Computed values

[DD-PBE0 on r²SCAN geometries] one Al interstitial in FSG (SiOF) with 7% F, charge state +3, EF at midgap, averaged over the lowest-energy site of each cell (remark: not checked against measurements; the glass is a bond-switching model): solution energy (atomic Al reference) = -0.91 eV
[r²SCAN+rVV10] wurtzite Al0.75Sc0.25N with Hf on 2.08% of the cation sites and C on 2.08% of the anion sites, stress-free, one quasi-random Al35Sc12HfCN47 cell: effective coordination number of nitrogen = 3.8, mean bond distance of N to its bonded neighbours = 1.936 Å, effective coordination number of carbon = 3.9, mean bond distance of C to its bonded neighbours = 1.984 Å
[HSE] a Si vacancy near the interface of Si4O5N2 on Si(001), 1.8 Å into the Si from interface 2, at a site bonded to 4 Si, Fermi level at the VBM of Si, against Si (remark: one site in one model; includes a wider rearrangement of the stack; not checked against measurements): formation energy of the defect with charge q = 0 = 3.26 eV
[HSE06 (partly with r²SCAN force constants) + T-matrix and Boltzmann transport] beta-Si3N4 [P63/m], Ti on Si's site, neutral, 1e20 defects/cm³ (remark: the same calculation in r2SCAN missed its lab check; this method makes the pure crystal's conductivity far too high): lattice thermal conductivity perpendicular to the c axis at room temperature = 83.3 W/(m K), lattice contribution to the thermal conductivity in the c direction at room temperature = 158 W/(m K)
[r²SCAN+rVV10] bare W(110), dicarbonyl(methylcyclopentadienyl)(nitrosyl)molybdenum adsorbed on a full inhibitor layer of (dimethylamino)trimethylsilane (bound by SiMe3(NMe2) → SiC5H14N* + ½ H2; 2.0 per nm²), 1.48 nm² cell: minimum distance between hydrogen atoms of the molecule and hydrogen atoms of the inhibitors = 2.14 Å, precursor Mo height relative to the top of the undisturbed layer (highest heavy atom) = 2.0 Å, q_Bader of the adsorbed molecule = -0.04 e
[HSE] 4H-SiC with a nitrided SiO2 dielectric on its polar faces, Si atom (bonded to 4 C at 1.84 to 1.98 Å; 0.8 Å into the 4H-SiC from the interface at the Si face (0001) of 4H-SiC) in a stack (remark: one small model of the interface): IAO-derived net atomic charge q(Si) in the ground state = 1.00 e
[HSE06 on r²SCAN geometries] indium monophosphide (InP) [#216], tensile loading in the [110] direction, uniaxial stress state (remark: the same calculation in r2SCAN missed its lab check): ideal tensile strength (ITS) estimate at the critical strain from r2SCAN = 13.0 GPa
[PBEsol ΔSCF on r²SCAN+rVV10 geometries] amorphous InGaZnO4 with 6.9 OH per nm², C atom (in C2H5Zn; bonded to 3 H and C) of the adsorbed product of the step O-H* + ZnEt2 → O-ZnEt* + C2H6, coverage 0.86 per nm² (remark: not checked against measurements; one small patch, and a learned potential made the glass; the surface is metastable, as it has a lower form; the product may have lower forms): core-level C 1s binding-energy shift (relative to C bonded to 3 H and C in gaseous ZnEt2) = -1.03 eV
[PBE0-D3(BJ)] gaseous Al(MeCp)3: molecular dipole moment = 0.68 D, energy of the highest-lying occupied molecular orbital = -5.91 eV, calculated ΔE_HOMO-LUMO = 5.20 eV, zero-point vibrational energy = 874.7 kJ mol⁻¹, standard molar entropy S°_m(298 K) = 605 J/(mol K), harmonic IR peak position of the most intense band = 819 cm⁻¹
[GGA-PBEsol] Mo [Im-3m], randomly placed P atoms on Mo sites, 3.0 per 100 lattice sites: ρ = 10.3 g cm⁻³, volume dilatation referred to a perfect lattice of as many sites (uncertain by no less than 0.5 percentage points) = -0.8 %
[HSE06-D3//r²SCAN+rVV10] SiMe3(NMe2) adsorbed on bare α-MoO3(010), coverage 0.77 per nm², reacted: split into SiC4H12N (on O) and CH3O (with O from the surface, unbound), 1 Si-C bond opened (remark: not checked against measurements; other products may be lower): E_ads for reactive adsorption from the gas phase (negative if exothermic) = -1.22 eV
[r²SCAN+rVV10] amorphous Al2O3 with 7.2 OH/nm², reaction MoO2Br2 → MoO2Br* + Br*, 1.11 nm² surface unit cell (remark: this method missed its lab check on barriers; includes a surface proton's move; one patch of a glass that a learned potential made; other bonds change too; the slab has a lower form): surface reaction barrier starting from the adsorbed state = 1.26 eV